Q: What does harmonic transition-state theory on RPBE//rev-vdW-DF2 give for the reaction SiH3N(CH3)2* → N(CH3)2* + SiH3* on Ni/Si-terminated NiSi(111) precovered with 8.6 CO per nm² (1.16 nm² cell) (remark: the surface itself rearranges; the layer rearranges into a higher form than its reference, and a lower one may exist; only an estimate, as no saddle converged; may be too fast, as any rise to the separated fragments isn't counted)?
A: The log10(reaction probability per collision from the gas) at 300 °C, site blocking by the layer ignored is -43.1.

Task: estimate the DFT (r2SCAN) result for a La atom occupying a Hf lattice site neighboring H at an interstitial site (La_Hf–H_i) in baddeleyite-type hafnium oxide (charge -2, C1 symmetry, atom: the defect's H, with 2 Hf, 4 O and 1 La as neighbours).
Answer: largest principal self-force constant with all other atoms frozen 6.73 eV/Å², on-site IFC (intermediate axis, other atoms fixed) 5.56 eV/Å², smallest eigenvalue of the on-site force-constant matrix with all other atoms held fixed 3.15 eV/Å² and harmonic zero-point energy difference (H minus D) 63 meV

Task: estimate the ωB97M-V//ωB97X-D3(BJ) result for the gas-phase ligand exchange Rh(MeCp)(chd) + AlCl3 → Rh(chd)Cl + Al(MeCp)Cl2 (chd: 1,3-cyclohexadiene).
Answer: Eckart tunnelling factor κ at 100 °C for the highest TS 1, Eckart tunnelling factor κ at 200 °C for the highest TS 1, Eckart tunnelling factor κ at 300 °C for the highest TS 1 and Eckart tunnelling factor κ at 400 °C for the highest TS 1

Q: What does r2SCAN+rVV10 give for a Si atom (in C6H18N3Si; bonded to 3 N, and to N of the surface) of the adsorbed product of the step N-H* + SiH(NMe2)3 → N-Si(NMe2)3* + H2 on Si3N4(0001) (β phase, NH2: 6.0 nm⁻², NH: 6.0 nm⁻²) (areal coverage of 0.67 per square nanometer) (remark: the product may have lower forms)?
A: The r(Si-N) is 1.73 Å, the adsorbate–surface Si–N bond length is 1.72 Å and the height above the topmost non-hydrogen atom of the adsorbate-free surface is 1.8 Å.

Task: estimate the r2SCAN+rVV10 result for the ligand transfer F* + Zn(C2H5)2 → C2H5* + ZnF(C2H5), which hands C2H5 to the added Zr atom (originally bonded to 6 F) on β-ZrF4(100) with one added ZrF4 unit (periodic surface cell, 1.54 nm² in area).
Answer: net Bader charge on the reacting F atom at the saddle point -0.73 e, net Bader charge on the reacting Zr atom at the saddle point 2.73 e, net Bader charge on the reacting Zn atom at the saddle point 1.06 e and net Bader charge on the reacting C atom at the saddle point -0.48 e

Task: estimate the result of a collision-limit estimate on r2SCAN-D4//PBE0-D3(BJ) for the gas-phase reaction Al(SiH3)3 → Al(SiH3)2 + SiH3 (remark: not checked against measurements).
Answer: upper bound on log10(k∞/s⁻¹) at 200 °C -10.5, upper bound on log10(k∞/s⁻¹) at 300 °C -5.4 and upper bound on log10(k∞/s⁻¹) at 400 °C -1.9

Task: estimate the PBEsol ΔSCF on r2SCAN geometries result for P on S's site in zinc-blende ZnS (F-43m) (charge -1, atom: Zn with 1 P at 2.26 Å and 3 S at 2.37 to 2.38 Å, 2.3 Å from the defect) (remark: such values missed their lab check, which had only other elements).
Answer: Zn 2p BE shift vs. pristine crystal -0.84 eV

Q: What does LAK on r2SCAN geometries give for an O atom (bonded to 3 Ga; 2.64 Å from the defect) (the higher in coupling of 2 such) at an O vacancy with one H 4.0 Å away (charge +1; as H on metal; the missing O was bonded to 3 Ga; the metals nearest to the vacant site are Ga at 1.7 Å, Ga at 2.1 Å, Ga at 2.4 Å, Ga at 3.0 Å and Ga at 3.4 Å) in amorphous oxide of Ga and Zn in the atomic ratio 5:1 (remark: such values missed their lab check; a learned potential made the glass; includes a lasting rearrangement of the glass)?
A: The ¹⁷O quadrupolar coupling constant C_Q is 4.78 MHz.

Q: What does HSE06 on r2SCAN geometries give for an O atom (bonded to 2 In and 2 Ga at 1.97 to 2.46 Å) in amorphous phase of In-Ga-Zn-O with 1:2:1 cation stoichiometry (quenched structure 7, no defects) (remark: such values missed their lab check; a learned potential made the glass)?
A: The ¹⁷O quadrupolar coupling constant C_Q is -2.15 MHz.

Task: estimate the rev-vdW-DF2 result for an ordered monolayer of the carboxylic acid C8H8O2 (R-COOH → RCOO* + ½ H2, R = benzyl) on unmodified molybdenum (110) (molecules packed at 4.77 per nm², 2 to a cell) (remark: this kind of calculation missed its lab check; such tilts were far too large; a carboxylate has bent over, and binds through its carbon too).
Answer: average cant angle of the tails, measured from the surface normal 22 °

Task: estimate the RPBE on rescaled rev-vdW-DF2 geometries result for atomic P on the stepped Ir(211) surface (1.4 × 10¹⁴ P atoms/cm², lowest-energy position) (remark: the same calculation in rev-vdW-DF2 missed its lab check on pure metals).
Answer: E_ads(P) vs. PH3(g) − 3/2 H2(g) (exothermic if < 0) -2.26 eV

Task: estimate the DD-r2SCAN + one-dimensional multiphonon theory with HSE06 coupling result for a Pb atom occupying a Cd lattice site (PbCd) in zincblende cadmium telluride (M_tot = 1 μ_B at q = +1, M_tot = 0 μ_B at q = 0) (remark: other routes probably dominate; depends on where the coupling is taken; such values missed their lab check badly, and real capture can be far faster).
Answer: hole capture cross-section σp at 300 K via direct multiphonon emission, defect charge q = 0 before capture 2.6e-20 cm²

Task: estimate the rev-vdW-DF2 on r2SCAN+rVV10 geometries result for one F atom on free-standing graphene with a six-atom hole (one ring) whose 6 rim atoms each carry one F (remark: barely checked against measurements).
Answer: E_ads at the preferred site (vs. isolated atom, > 0 if bound) 2.78 eV, energy relative to ½ F2, at its deepest site -1.60 eV and energy relative to an adatom on the pristine sheet, at its deepest site -0.89 eV

Task: estimate the ωB97M-V/SMD//B3LYP-D4 with no outer waters result for [Pd(C2H3O2)(OH)(H2O)2] in aqueous solution (square planar, singlet, ligand bound by 1 carboxyl O; ligand, in any protonation state: acetate).
Answer: E(HOMO) -9.541 eV, lowest unoccupied molecular orbital (LUMO) energy (state may be diffuse) 0.166 eV, solvation free energy (continuum model) -108.4 kJ mol⁻¹ and dipole moment μ 6.74 D

Q: What does rev-vdW-DF2 give for the band of the Ru-C stretch of C bonded to Ni, O and Ru (mixed with the motion of the slab's own bonds; skeletal bend at Ni bonded to three C and three Ru; 2 modes per cell) at the reacting site after the step Ni(CO)4 → Ni(CO)3* + CO* on Ru(0001) (clean) (computational cell 1.0 nm² in area) (remark: such values missed their lab check in r2SCAN+rVV10; the product may have lower forms)?
A: The intensity-weighted average harmonic wavenumber is 430 cm⁻¹.

Q: What does hybrid DFT (HSE06) give for a Sc atom occupying a Zr lattice site neighboring a Ta atom occupying a Zr lattice site (ScZr–TaZr) in monoclinic zirconia (P21/c) (lowest-energy structure taken separately for each charge) (remark: the supercell may bias an open shell's anisotropy; not checked against measurements)?
A: The formation energy relative to the unstrained crystal at -1.5% hydrostatic volume strain, charge -1, Fermi energy at the valence band edge is -38 meV, the formation energy relative to the unstrained crystal at +1.5% hydrostatic volume strain, charge -1, Fermi energy at the valence band edge is 58 meV, the formation energy at -2% (001) biaxial strain relative to the unstrained crystal, charge state -1, Fermi level at the valence band maximum is -13 meV, the formation energy at +2% (001) biaxial strain relative to the unstrained crystal, charge state -1, Fermi level at the valence band maximum is 29 meV, the formation energy relative to the unstrained crystal at -1% strain under [100] uniaxial stress, charge -1, Fermi energy at the valence band edge is 26 meV and the formation energy relative to the unstrained crystal at +1% strain under [100] uniaxial stress, charge -1, Fermi energy at the valence band edge is -26 meV.

Q: What does TASK give for S on Si's site with added H near the interface of pseudomorphic Si0.75Ge0.25 on Si(001) (located in Si, interface 1 at a distance of 3.4 Å) (remark: one site in one model; the same calculation in HSE06 missed its lab check)?
A: The +1/0 trap level above the Si0.75Ge0.25 valence band edge is 0.65 eV.

Task: estimate the r2SCAN + T-matrix result for Cu at an interstitial site (Cu_i) in zincblende gallium phosphide (F-43m) (charge state +1) (remark: not checked against measurements; the defect's scattering is probably a little low; a charged defect's resonance can depend on the cell's size).
Answer: lowest resonant phonon-scattering frequency, sharp or broad, from the scattering phase shifts 1.9 THz

Task: estimate the TASK result for (V_S + Cl) near the interface of monolayer MoS2 with an overlying amorphous SiO2 film (interface 1, 1.5 Å deep in the monolayer MoS2) (remark: one site in one model; the same calculation in HSE06 missed its lab check).
Answer: trap energy above the valence band of 1L MoS2, +1/0 transition 1.32 eV

Q: What does binary-encounter-Bethe (BEB) theory on G0W0 levels//ωB97X-D3(BJ) give for gaseous W(OH)3 (name: trihydroxotungsten) (remark: not checked against measurements; a ground state's spin is unsure)?
A: The maximum total electron-impact ionization cross section is 12.2 Å² and the energy of the electron-impact ionisation cross-section maximum is 81 eV.

Task: estimate the G0W0@ωB97X-D3(BJ)//ωB97X-D3(BJ) result for gaseous InFCl2 (name: dichlorofluoroindium).
Answer: binding energy of occupied level 1, counted from the highest, with levels of like energy grouped 12.3 eV

Q: What does HSE06 on r2SCAN+rVV10 geometries give for 2H-WS2:Cl (P63/mmc, 6.25% S-site substitution, [Cl] = 2.3×10²¹ cm⁻³) (bulk, supercell with neutral dopants, fixed undoped r2SCAN+rVV10 lattice, Wyckoff site symmetry 3m, spin-orbit coupling omitted) (remark: not checked against measurements; another form is close in energy, and other methods may prefer it; one dopant per cell can't show mixed charge states)?
A: The free-electron count per dopant is 1.

Task: estimate the PBEsol (partly with r2SCAN force constants) + T-matrix and Boltzmann transport result for a B atom occupying an O lattice site (BO) in c-indium oxide (1E20 defects/cm3 of charge +5, B shifted off its lattice site (interstitial-like, adjacent vacancy), phonon scattering by carriers not included) (remark: the same calculation in r2SCAN missed its lab check on dopants that give free carriers; the defect's scattering is probably a little low).
Answer: average phonon-defect scattering rate at 0.5 THz due to force-constant changes only 0.44 ns⁻¹, average phonon-defect scattering rate at 1 THz due to force-constant changes only 7.5 ns⁻¹, average phonon-defect scattering rate at 1.5 THz due to force-constant changes only 44 ns⁻¹, average phonon-defect scattering rate at 2 THz due to force-constant changes only 160 ns⁻¹, average phonon-defect scattering rate at 3 THz due to force-constant changes only 190 ns⁻¹ and average phonon-defect scattering rate at 4 THz due to force-constant changes only 170 ns⁻¹

Task: estimate the hybrid DFT (HSE06) result for an Y atom occupying a Si lattice site (YSi) in zincblende SiGe (an ordered alloy, charge 0, spin 1/2, about Cs symmetry, nucleus: Si with 4 Ge at 2.39 to 2.40 Å, 5.5 Å from the atom with the most spin, mean of 3 alike) (remark: sensitive to the k-mesh; rough, as it's sensitive to the k-mesh; the isotropic part lacks core polarization).
Answer: ²⁹Si a_iso -25.2 MHz and A_dip(²⁹Si) (A∥ = A_iso + 2A_dip) -3.96 MHz

Q: What does LAK ΔSCF on r2SCAN geometries give for an Al atom (bonded to 4 O at 1.77 to 1.88 Å; 2.6 Å from the defect's centre; 2.5 Å into the amorphous Al2O3 from the electrode's outer plane) at H on O's site (1.0 Å outside the electrode's outer plane) in a stack of amorphous Al2O3 between Mo(110) electrodes with 6.2 more O per nm² (remark: atoms' shifts narrowly missed their lab check; one small model of the interface; the stack has a lower, rebuilt form; the frozen core made Al's shifts 12% off in test molecules)?
A: The Al 2p core-level shift relative to the same atom in the defect-free structure is -0.18 eV.

Task: estimate the RPBE + harmonic transition-state theory on rescaled r2SCAN geometries and vibrations result for interstitial S (S_i) diffusion in pentatitanium trisilicide (P63/mcm) (fastest direction: [001], at 1 bar H2S and 1 bar H2, dilute limit, compound formation neglected) (remark: not checked against measurements; a lower path may have been missed; beyond the dilute limit, so only a formal value).
Answer: log₁₀ of the permeability Φ (atoms m⁻¹ s⁻¹) at 100 °C 9.3, log₁₀ of the permeability Φ (atoms m⁻¹ s⁻¹) at 400 °C 13.6 and log₁₀ of the permeability Φ (atoms m⁻¹ s⁻¹) at 800 °C 15.7

Q: What does DFT (r2SCAN) give for an In atom (bonded to 5 O; 2.45 Å from the defect) at an O vacancy holding one H (charge -1; as H on metal; the missing O was bonded to 3 In and 1 Zn; nearest metals In at 2.2 Å, In at 2.2 Å, Zn at 2.3 Å, In at 2.3 Å and In at 3.1 Å) in amorphous oxide of In and Zn in the atomic ratio 1:2 (remark: not checked against measurements; a learned potential made the glass; it may ionize in a larger cell; metals trap two of the electrons, and in HSE06 such forms are almost never as stable as charge +1; without the cell's charged background, about 0.2 eV higher per unit of positive charge; with the core hole its sign may differ)?
A: The In 1s XPS binding energy shift (initial-state approximation) referenced to the mean of all In sites in the defect-free film is 0.07 eV and the In 1s binding energy shift without final-state effects, relative to the same atom in the absence of the defect is 0.07 eV.

Q: What does ωB97M-V//ωB97X-D3(BJ) give for gaseous Rh(CH3C(O)O)Cl2?
A: The ΔE(triplet → singlet) is 7.2 kJ mol⁻¹.

Task: estimate the rev-vdW-DF2 result for Al(N(CH3)2)3 adsorbed on Al/Sc-terminated Al3Sc(111) precovered with 3.4 N(CH3)2 per nm² (slab area 2.03 × 10⁻¹⁴ cm² per cell).
Answer: net Bader charge of the adsorbate 0.00 e, work function shift upon adsorption 0.00 eV and wavenumber of the stiffest harmonic adsorbate mode 3009 cm⁻¹

Q: What does DFT-PBEsol give for a single Fe adatom on Nb(110) (remark: the same calculation in r2SCAN+rVV10 missed its lab check on metal adatoms; functionals disagree on its spin)?
A: The atomic adsorption energy with respect to the isolated atom (negative means binding) is -4.589 eV.

Task: estimate the harmonic transition-state theory on RPBE//rev-vdW-DF2 result for the reaction Al(CH3CH(CH2)CH3)(dmap)* → Al(CH3CH(CH2)CH3)* + dmap* on Al/Cu-terminated θ-CuAl2(101) (dmap: 1-dimethylamino-2-propoxide).
Answer: log10 of the forward rate constant in s⁻¹ at 200 °C 3.0, log10 of the forward rate constant in s⁻¹ at 300 °C 4.9, log10 of the forward rate constant in s⁻¹ at 400 °C 6.2 and log10 of the reverse rate constant in s⁻¹ at 300 °C, per site at unit coverages 7.1

Task: estimate the LAK on r2SCAN geometries result for a Zn atom (bonded to 4 O; 2.44 Å from the defect) at interstitial H (charge +1; as a hydroxyl; nearest metals Zn at 2.4 Å, In at 2.5 Å, Zn at 2.5 Å, In at 2.9 Å and Zn at 3.1 Å) in amorphous oxide of In and Zn in the atomic ratio 2:1 (remark: such values missed their lab check; a learned potential made the glass).
Answer: zinc-67 quadrupolar coupling C_Q 16.9 MHz